DFT results

| compound | space group | case | functional | result |
|---|---|---|---|---|
| Ir3CuAl4 | P4/mmm | - | WC | density of states within about 0.2 eV of the Fermi energy 0.222 states/eV per atom |
| Ti2AlRh | P4/mmm | - | AM05 | density of states within about 0.2 eV of the Fermi energy 1.063 states/eV per atom; ⟨v_F⟩ 3.296 10⁵ m/s |
| ZrCo2P2 | P-3m1 | at 1.5 GPa | DFT-LDA | density of states within about 0.2 eV of the Fermi energy 0.808 states/eV per atom |
| Nb2ZrC3 | Immm | - | SOGGA | density of states within about 0.2 eV of the Fermi energy 0.316 states/eV per atom |
| CaIn4Sb2 | R-3m | - | DFT (PBEsol) | density of states within about 0.2 eV of the Fermi energy 0.613 states/eV per atom |
| MgAg5 | F-43m | - | PBEsol+U | density of states within about 0.2 eV of the Fermi energy 0.359 states/eV per atom |
| Sc2SeP | P63/mmc | - | r2SCAN+rVV10 | density of states within about 0.2 eV of the Fermi energy 0.454 states/eV per atom |
| Au5Sn | R32 | at 15 GPa | r2SCAN+rVV10 | density of states within about 0.2 eV of the Fermi energy 0.237 states/eV per atom |
| Pt2B | P63/mmc | +2.25% (0001) biaxial strain, out-of-plane dimension fixed | DFT (PBEsol) | density of states within about 0.2 eV of the Fermi energy 0.581 states/eV per atom; E_strained − E_unstrained 19.80 meV/atom; average of the two in-plane principal stresses (tension taken as positive) 10.45 GPa |
| Ga3AlP2Sb2 | P3m1 | under uniaxial strain of +1% in the [11-20] direction | r2SCAN meta-GGA | density of states within about 0.2 eV of the Fermi energy 0.024 states/eV per atom; E_strained − E_unstrained 0.772 meV/atom; uniaxial stress (tension positive) 1.003 GPa |
| RuCo5 | Cmmm | - | r2SCAN meta-GGA | density of states within about 0.2 eV of the Fermi energy 0.690 states/eV per atom; near-E_F spin polarization -50.98 %; largest atomic spin magnetic moment 2.011 μ_B |
| Ta2Nb7 | C2/m | +2% (100) biaxial strain, out-of-plane dimension fixed | HSE12s | density of states within about 0.2 eV of the Fermi energy 1.259 states/eV per atom; E_strained − E_unstrained 17.40 meV/atom; average of the two in-plane principal stresses (tension taken as positive) 7.348 GPa |
| Mg3Pt2Au | P4/mmm | (110)-plane biaxial strain: -0.75% | r2SCAN-L | density of states within about 0.2 eV of the Fermi energy 0.257 states/eV per atom; E_strained − E_unstrained 1.625 meV/atom; average of the two in-plane principal stresses (tension taken as positive) -1.424 GPa |
| ScAgSn | P-6m2 | with the lattice vectors of ScAgGa | HSE06 hybrid DFT | density of states within about 0.2 eV of the Fermi energy 0.387 states/eV per atom; ⟨v_F⟩ 6.352 10⁵ m/s |
| Mg2Hf2Ti | I4/mmm | - | optB88-vdW | density of states within about 0.2 eV of the Fermi energy 0.690 states/eV per atom |
| InBPAs | Pmm2 | - | TASK | density of states within about 0.2 eV of the Fermi energy 0.185 states/eV per atom |
| HfVSi2C4 | P3m1 | - | MS-PBEl | density of states within about 0.2 eV of the Fermi energy 0.232 states/eV per atom |
| NbVS3Te | P3m1 | - | rVV10 | density of states within about 0.2 eV of the Fermi energy 0.599 states/eV per atom; near-E_F spin polarization 9.63 %; largest atomic spin magnetic moment 0.724 μ_B |
| Ti3FeRh2 | P4/mmm | with the lattice vectors of Zr3FeRh2 | optB88-vdW | density of states within about 0.2 eV of the Fermi energy 1.147 states/eV per atom; near-E_F spin polarization 13.01 %; largest atomic spin magnetic moment 1.600 μ_B |
| TaWSe3S | Pm | - | rMS-RPBEl | density of states within about 0.2 eV of the Fermi energy 0.479 states/eV per atom |
| Sc2Zr2Cu | I4/mmm | with the lattice vectors of Sc2Zr2Ag | revTPSS | density of states within about 0.2 eV of the Fermi energy 1.431 states/eV per atom |
| SrNbIr2Al | I-4m2 | - | LAK | density of states within about 0.2 eV of the Fermi energy 0.806 states/eV per atom |
| TiGaSi | Cmcm | +2.4% biaxial strain in the (001) plane, other dimensions held | HISS | density of states within about 0.2 eV of the Fermi energy 0.310 states/eV per atom; E_strained − E_unstrained 15.64 meV/atom; average of the two in-plane principal stresses (tension taken as positive) 6.832 GPa |
| Nb2WAu2 | I4/mmm | - | HSE06 hybrid DFT | density of states within about 0.2 eV of the Fermi energy 0.416 states/eV per atom |